formula & case & method & remark & log10 of the uptake rate ratio of W(110) to Si$_{3}$N$_{4}$ at 150 °C & log10 of the uptake rate ratio of W(110) to Si$_{3}$N$_{4}$ at 250 °C \\
\hline
adsorbate-free W(110) against non-crystalline Si$_{3}$N$_{4}$ with 4.3 NH$_{2}$ and 4.3 NH per square nanometre & initial uptake of HfI4 after the inhibitor 3-hexyne (100 Pa; a layer with a one-molecule gap in each cell wherever it stays), precursor partial pressure 10 Pa & transition-state theory on rev-vdW-DF2//r²SCAN+rVV10 (no better than guessing on published processes) & this method missed its lab check on sticking probabilities; first steps on ideal surfaces, not a film's selectivity; one patch of a glass that a learned potential made; the slab has a lower form; this approach missed its lab check on selectivity; uptake on Si3N4 may be too high; uptake on W(110) may be too high & 0.0 & 0.0 \\